DFT results

Crystal  Space group  Functional  Remark  ΔE_mix vs. Pnnm Pd2B and Pnnm Pt2B [meV/atom]
Pd3Pt5B4  Cm  WC  doubtful: it includes the strain energy of another functional's geometry  -17.37